Computed values

1. SrCoO2 [P3121]: r2SCAN+rVV10 cell volume per atom 14.9 Å^3/atom
2. Ti$_{3}$RuPt$_{2}$Fe$_{3}$Al$_{3}$ [No. 44]: PBEsol+DMFT largest persistent d-electron local moment in the paramagnet 0.469 μ_B, largest equal-time local magnetic moment of any d shell 1.711 μ_B, quasiparticle mass renormalisation 1.628
3. Ga$_{4}$AsPSb$_{2}$ [No. 82]: PBEsol empirically estimated Vickers hardness 5.826 GPa, longitudinal wave velocity of the polycrystalline aggregate 4.647 km/s, polycrystalline shear wave velocity 2.701 km/s, Debye characteristic temperature from elastic data 306.5 K
4. CsK$_{3}$H$_{4}$ [No. 139], +2.4% biaxial strain parallel to (001): r2SCAN+D3(BJ) cell volume per atom 25.8 Å^3/atom
5. Y$_{2}$SeS$_{2}$ [No. 15]: vdW-DF3-opt1 calculated band-gap energy 1.32 eV
6. Zr$_{8}$FeNi$_{3}$ [No. 89]: EAM (force field) cell volume per atom 17.9 Å^3/atom
7. YTeH [No. 187]: SevenNet-0+D3(BJ) (machine-learned potential) wavenumber of the lowest-lying optical phonon at the Brillouin zone centre (negative if imaginary) 131.4 cm-1
8. Cs$_{2}$RbBr$_{3}$ [No. 164]: HSE06 calculated lowest direct band-gap energy E$_{dir}$ 5.408 eV
9. CaMnF$_{6}$ [No. 148], -1.5% strain applied along the [0001] axis: SevenNet-l3i5 (machine-learned potential) cell volume per atom 16.6 Å^3/atom
10. Ta2MoN3 [R32], +1% uniaxial strain along [0001]: r2SCAN ⟨ε$_{⊥}$⟩ -0.236 %
11. VTe4 [C2/c]: r2SCAN+D3(BJ) average first-shell bond length around the Te site 2.687 Å
12. monoclinic Mg3AsBr3 [Pm, #6]: r2SCAN+D3(BJ) (remark: doubtful) m$_{h}$* (harmonic average over directions) 0.562 m_e
13. TaNbAsP [No. 25], -2% biaxial strain parallel to (001): r2SCAN cell volume per atom 16.3 Å^3/atom
14. Ga$_{3}$AlSbP$_{2}$N [No. 25]: MACE-MPA-0 (machine-learned potential) bulk modulus 76 GPa
15. ZrRuCoAl [F-43m]: vdW-DF2 formation energy -0.65 eV/atom
16. CsVS$_{2}$ [No. 15], -2% strain applied along the [010] axis: PBEsol density of states within about 0.2 eV of the Fermi energy 0.579 states/eV per atom, DOS spin polarization near E$_{F}$ -48.61 %, maximum local spin moment 0.334 μ_B, ΔE vs. the undeformed cell 0.709 meV per atom, σ (uniaxial, tension positive) -0.391 GPa